Computed values

formula  symmetry  case  method  remark  result  measured
Hf3TiIn2Al2  I4mm  -  PET-OMAD-S (machine-learned potential)  -  V/N 19.0 Å^3/atom  -
monoclinic Zn2SiF8  C2/m  (001) face, 8.5 Å film  AM05  -  calculated lowest direct bandgap 4.947 eV  -
monoclinic Si3Ge2Sn  Cm  (010) face, 8.0 Å film, hydrogen-capped  sX-LDA  -  calculated lowest direct bandgap 1.345 eV  -
KLi2AsBr6  R-3  -  GGA-PBEsol  -  c13 5.95 GPa; c33 18.19 GPa; c44 4.74 GPa; Poisson's ratio (Hill) 0.265; longitudinal sound velocity vl (polycrystalline) 2.664 km s⁻¹; transverse acoustic velocity vT in polycrystalline form 1.507 km s⁻¹  -
monoclinic As2S2O  C2  -  PBEsol+D3(BJ)  doubtful  direction-averaged hole mass mh (harmonic mean) 1.491 m_0  -
Ru4Ir4Co  I4/mmm  -  GGA-PBEsol  -  K0 356 GPa  -
monoclinic ordered In0.75Al0.125Ga0.125As0.25Sb0.75  Cm  -  PET-MAD-S 1.6 (machine-learned potential)  -  K0 47 GPa  -
trigonal ordered Ta0.5Nb0.5MoC  P3m1  neutral carbon vacancy (next to 3 Mo and 3 Ta), 24-atom cell  r²SCAN  -  average DOS within approximately ±0.4 eV of the Fermi level 0.518 states/eV per atom  -
Al2GaP2As  Imm2  (010) surface, 5.9 Å film  GGA-PBEsol  -  surface energy per unit area 0.95 J m-2  -
ZnAu2F8  P21/c  Hg substituting for Zn, 1 in 4  HSE  -  calculated maximum bandgap in the neighbourhood of the Fermi energy 3.971 eV; calculated HOMO-LUMO gap 3.971 eV  -
monoclinic K2BF6  Cm  (010) face, 7.8 Å film  HSE  -  calculated band-gap energy 0.00 eV  -
trigonal Bi2PtNi  P-3m1  (11-20) face, 10.7 Å film  GGA-PBEsol  -  surface energy per unit area 0.86 J m-2  -
trigonal VCsS2O8  P-3  neutral hydrogen at an interstitial site, 36-atom cell  r²SCAN  -  maximum host-atom displacement 0.263 Å  -
orthorhombic ordered Mg0.4Zn0.6S0.8Se0.2  Imm2  (010) face, 7.8 Å film  GGA-PBEsol  -  surface energy per unit area 0.52 J m-2  -
cubic GaEr3O  Pm-3m  -  GGA-PBEsol  -  lattice constant a 4.647 Å; density 9.723 g/cc; average nearest-neighbour interatomic distance 2.516 Å; average distance from Er to its 2 nearest neighbors 2.323 Å  -
tetragonal ordered Sc0.5In0.25Al0.25N  P4/mmm  neutral indium vacancy, 32-atom cell, from the pure elements  SevenNet-l3i5 (machine-learned potential)  -  E_f 2.42 eV  -
MgZnO2  Pmmn  (100) surface, 6.0 Å film  GGA-PBEsol  -  ionization potential 4.91 eV  -
monoclinic H3CuZnO3Cl  P21/m  neutral oxygen vacancy (site 1 of 2), 36-atom cell, from the pure elements  MS1  doubtful: it includes the strain energy of another functional's geometry  E_f 3.15 eV  -
Au2Cu2Sn3Bi  P3m1  -  HSE  doubtful: it includes the strain energy of another functional's geometry  formation energy per atom -0.05 eV/atom  -
hexagonal Al3NiCuIrY3  P-6  -  LDA  doubtful: it includes the strain energy of another functional's geometry  formation energy per atom -0.64 eV/atom  -
rhombohedral Al5NiTi  R3m  cadmium atom occupying an aluminum lattice site (site 5 of 5), 1 in 20  HSE  -  substitutional energy 0.93 eV  -
ordered W0.5Mo0.5STe  -  neutral tungsten vacancy in a sheet, 36-atom cell  LDA  doubtful  E_vac − E_CBM 4.49 eV  -
ZrHf2S4Se2  -  neutral zirconium vacancy in a sheet, 36-atom cell  r²SCAN  -  vertical height h between the lowest and highest atoms 3.665 Å; mean outward displacement of first-shell atoms from the defect site -0.128 Å; maximum host-atom displacement 0.821 Å  -
monoclinic ordered Al0.25Ga0.75Te0.25Se0.25S0.5  Cm  -  r2SCAN+D3(BJ)  -  electron band mass 0.38 m_0  -
β-Ga2O3  -  -  HSE  -  calculated maximum bandgap in the neighbourhood of the Fermi energy 4.173 eV; calculated HOMO-LUMO gap 4.173 eV  band gap 4.9 eV (monoclinic)
MgIn2O4  Imma  -  HSE  -  calculated maximum bandgap in the neighbourhood of the Fermi energy 2.973 eV; calculated HOMO-LUMO gap 2.973 eV  -
Hf3Se2  -  2D sheet  r²SCAN  -  lattice constant a 3.542 Å; vertical height h between the lowest and highest atoms 5.738 Å  -
monoclinic MoW4Ta2  Cm  (010) face, 4.5 Å film  PET-OMat-S (machine-learned potential)  -  surface energy per unit area 2.83 J m-2  -
monoclinic ZrY2CaAs4  P2/m  neutral calcium antisite on the zirconium site, 32-atom cell, from the pure elements  PET-OMat-S (machine-learned potential)  -  E_f 0.80 eV  -
Ca3Cu2Al7  C2/m  (100) surface, 4.5 Å film  HSE  -  average DOS within approximately ±0.2 eV of the Fermi level 0.468 states/eV per atom  -
AlSCl  C2/m  P substituting for S, 1 in 12  vdW-DF-cx  -  total spin moment per cell 1 μB; largest atomic spin magnetic moment 0.595 μB  -
monoclinic Sn3O4  P21/c  bromine atom occupying an oxygen lattice site (site 1 of 2), 1 in 16  mBEEF  doubtful: it includes the strain energy of another functional's geometry  substitutional energy 4.47 eV  -